First-principles data

monoclinic Al7Hf3 (C2/m) / DFT (r2SCAN) / volume 17 Å³/atom